dissociative (e,2e) ionization of gas-phase Si₂H₅(NiPr₂) to Si₂H₅⁺ and neutral NiPr₂, parent molecule: (diisopropylamino)disilane by CCSD(T)//ωB97X-D3(BJ) (remark: not checked against measurements) -> thermochemical threshold energy at 0 K 11.28 eV
gas-phase dissociative ionization e⁻ + BF3(PMe3) → BF3 + PMe3⁺ + 2 e⁻ by PBE0-D3(BJ)//ωB97X-D3(BJ) (remark: not checked against measurements) -> thermochemical threshold energy at 0 K 8.35 eV